Simulation summary

formula	case	method	remark	result
additional O atom in a-Ti35Al15N50	in one cell, at the highest saddle of the easiest endless path, with nearby atoms Ti 1.80, Ti 1.94, N 2.41 Å away	r²SCAN	a learned potential made the glass	Bader charge of O -1.14 e; rough partial volume of O 9.2 Å³; change in the cell's magnetic moment on adding O -2.05 μB; largest displacement of a host atom (one of N) 0.78 Å
gaseous ZrCpCl2	name: dichloro(cyclopentadienyl)zirconium	CCSD(T)//ωB97X-D3(BJ)	not checked against measurements; a ground state's spin is unsure	adiabatic electron affinity 0.90 eV; anion vertical detachment energy 1.13 eV
α-cristobalite SiO2(101) with 4.9 single silanols per nm²	Ti atom (in C12H33N4Ti; bonded to 4 N, and to O of the surface) of reacted Ti(NEtMe)4 (turned into C12H33N4Ti (with H from the slab, on O)), coverage 0.61 per nm²	r²SCAN ΔSCF on r²SCAN+rVV10 geometries	its lab check passed, but had no case like this; its calibration, in a metal, may not carry over; other products may be lower; less sure for a transition metal in a compound	core-level Ti 2p3/2 binding energy (from the vacuum level of the adsorbate-free surface, calibrated to one measured line) 461.43 eV
Si	germanium on a lattice site paired with a monovacancy, charge -1, spin 3/2, about C3v symmetry, nucleus: Si with 4 Si at 2.36 to 2.37 Å, 6.54 Å from the atom with the most spin, mean of 3 alike	PBEsol on HSE06 geometries	the ground state is unsure	net spin on the atom (in its Voronoi cell) 0.030 electrons
amorphous In-Ga-Zn oxide (In:Ga:Zn = 1:2:1)	Zn atom (bonded to 4 O; 3.75 Å from the defect) at interstitial H (charge +1; as a hydroxyl; nearest metals Zn at 2.3 Å, Ga at 2.5 Å, In at 2.7 Å, Zn at 2.8 Å and Ga at 3.0 Å)	LAK on r²SCAN geometries	such values missed their lab check; a learned potential made the glass; includes a lasting rearrangement of the glass	quadrupole coupling C_Q of ⁶⁷Zn 18.7 MHz
ligand substitution [Ru(C2H3O2)(H2O)5]²⁺ + C2H3O2⁻ ⇄ [Ru(C2H3O2)2(H2O)4]⁺ + H2O in aqueous medium	ligand, in any protonation state: acetate	r²SCAN-D4/SMD//B3LYP-D4 with 12 explicit outer waters	the same calculation in ωB97M-V/SMD missed its lab check; the method's mean absolute error on like measurements is 1.9 log units; a structure keeps a stray imaginary mode	log10 of the binding constant at 25 °C 4.8
hydroxylated bixbyite In2O3(111) surface bearing 3.4 bridging OH/nm², after 1.1 OH/nm² were substituted by Cl	simulation cell with a 1.78 nm² cross-section parallel to the surface	r²SCAN+rVV10	-	mean Bader charge before the modification (surface In bonded to 1 Cl of the added atoms) 1.97 e; mean Bader charge after the modification (surface In bonded to 1 Cl of the added atoms) 1.93 e; mean length of the intact back bonds to O before the modification (surface In bonded to 1 Cl of the added atoms) 2.204 Å; mean length of the intact back bonds to O after the modification (surface In bonded to 1 Cl of the added atoms) 2.188 Å
Ge–H cleavage of GeH(GeH3)2-H by OH⁻ (germanium cluster model, aqueous)	6 additional explicit water molecules, 1 M etchant, direct pathway without an adduct, not the lowest path found	r²SCAN-D4/SMD//B3LYP-D4	this method missed its lab check; ωB97M-V's barriers for Ge and SiGe are far above those from measured etch rates	Gibbs energy barrier at 25 °C (largest rise from the reactants or any minimum reached first) 118.5 kJ/mol
dissociation of Al(CH3CH(CH2)CH3)2(Me-amd)* into Al(CH3CH(CH2)CH3)2* and Me-amd* on Al/Co-terminated CoAl(110)	Me-amd: N,N'-dimethylacetamidinate	harmonic transition-state theory on r²SCAN+rVV10//rev-vdW-DF2	the same calculation in rev-vdW-DF2 missed its lab check on barriers; the program warned about an electronic state; the slab's lower magnetic state isn't used	log10 of the forward rate constant in s⁻¹ (200 °C) 11.5; log10 of the forward rate constant in s⁻¹ (300 °C) 11.7; log10 of the forward rate constant in s⁻¹ (400 °C) 11.9
OH-covered monoclinic HfO2(-111) (2.3 terminal OH nm⁻², 2.3 bridging OH nm⁻²)	band of the bend of OH bonded to two Hf (the higher in wavenumber of 2 such; one mode per cell) at the reacting site before the step Mo(CO)6 → Mo(CO)5* + CO, cell covering 1.3 square nanometres	PBEsol	not checked against measurements	infrared intensity (per cell, field normal to the surface) 0.0 km/mol
single Sb adatom on a defect-free, free-standing h-BN monolayer	-	HSE06+rVV10 on r²SCAN+rVV10 geometries	not checked against measurements; assumes that the spin changes freely	barrier to pass through the sheet from where it lands 10.11 eV
gaseous CH3SiHOSiH(CH3)2	-	ωB97M-V//ωB97X-D3(BJ)	not checked against measurements	adiabatic electron affinity 1.25 eV
MoO2(ads) on Mo(321)	-	rev-vdW-DF2	this method missed its lab check on binding energies	harmonic free energy of adsorption at 10 Pa (200 °C) -6.23 eV; harmonic free energy of adsorption at 10 Pa (300 °C) -5.93 eV; harmonic free energy of adsorption at 10 Pa (400 °C) -5.64 eV
an O vacancy holding one H in amorphous In-Ga-Zn oxide (In:Ga:Zn = 3:1:1)	charge +1, with H bonded to In at 1.82 Å, In at 1.93 Å, and 2.64 Å from the nearest O	r²SCAN	a learned potential made the glass; this method's wavenumbers just missed their lab check	highest harmonic wavenumber of H 1630 cm-1; Bader charge of H -0.44 e
gas-phase reaction e + CH2(SiCl3)2 → SiCl3CHSiCl3⁺ + H + 2e with rearrangement of the fragment ion	parent molecule: bis(trichlorosilyl)methane	ωB97M-V//ωB97X-D3(BJ)	not checked against measurements	thermochemical threshold energy at 0 K 12.95 eV
t-Hf0.5Zr0.5O2:Gd (P42/nmc) with 6.25% Gd on the cation sublattice and 1.56% charge-compensating V_O on the O sublattice	polar-phase (001) in-plane lattice, ε_∥ = -2%, this phase in its lowest-energy epitaxial orientation, single quasirandom Hf15Zr15Gd2O63 supercell	r²SCAN+rVV10	this method missed its lab check	energy relative to the polar Pca21 film 8.2 meV per formula unit
amorphous Ga-Zn-O with Ga:Zn = 1:5	Zn atom (bonded to 5 O; 3.57 Å from the defect) at an O vacancy holding one H (charge +1; as H on metal; the missing O was bonded to 4 Zn; nearest metals Zn at 1.7 Å, Zn at 2.1 Å, Zn at 2.7 Å, Zn at 2.7 Å and Ga at 3.2 Å)	HSE06 on r²SCAN geometries	such values missed their lab check; a learned potential made the glass	quadrupole coupling C_Q of ⁶⁷Zn -19.1 MHz
transition state for O diffusion into Cu(111)	2.0 × 10¹⁴ O atoms/cm², between the preferred subsurface site in the top 2.15 Å and the preferred site 2.15–4.3 Å deep	rev-vdW-DF2	-	vibrational frequency of O in the fixed host (lower of two modes across the path) 609 cm⁻¹; vibrational frequency of O in the fixed host (higher of two modes across the path) 617 cm⁻¹
vacancy-compensated Sr-doped Pca2₁ HfO2, Sr on 3.12% of cation sites and vacancies on 1.56% of O sites	(001) layer strained biaxially by +2%, random alloy modelled by a single Hf31SrO63 SQS, no domain walls, long axis as 1 and polarization direction as 3, fluorite taken as the nonpolar reference	r²SCAN+rVV10	not checked against measurements	piezoelectric constant d33,f of a clamped film (along its normal) -5.92 pm/V
O interstitial in amorphous In-Zn-O (In:Zn = 1:3)	site mean, E_F set to the CBM, μ = ½E(O2)	r²SCAN	a learned potential made the glass; not checked against measurements, and a related check on crystals missed	formation energy (charge 0) 0.66 eV; formation energy (charge -2) -0.12 eV
gaseous TiCp2I2	-	PBE0-D3(BJ)	-	dipole moment 5.72 D; HOMO energy -6.36 eV; calculated HOMO-LUMO gap 3.58 eV; zero-point energy 454.4 kJ/mol; standard entropy at 298 K 485 J/(mol K); harmonic wavenumber of the strongest infrared band 847 cm-1
cyclo[CCHCHCHCH](ads) → CHCHCHCHC(ads) on Ir(111)	-	rev-vdW-DF2	-	C-C distance in the transition state (breaking bond) 2.00 Å; magnitude of the transition state's imaginary frequency (rigid slab) 359 cm-1; net Bader charge on the adsorbate in the transition state -0.39 e; zero-point correction to the forward barrier -0.06 eV
Ga-substituted wurtzite Al0.75Sc0.25N (8.33% cation-site substitution)	(0001) layer biaxially strained by -2%, one Al32Sc12Ga4N48 quasirandom cell, no configurational averaging	LDA	the same calculation in r2SCAN+rVV10 missed its lab check	optical permittivity perpendicular to c 5.22; optical permittivity along c 5.46
B2 adsorbate on CoSi2(111), Si-terminated	-	r²SCAN+rVV10//rev-vdW-DF2	the same calculation in rev-vdW-DF2 missed its lab check	formation energy (against BH3(g) and H2(g)) -1.46 eV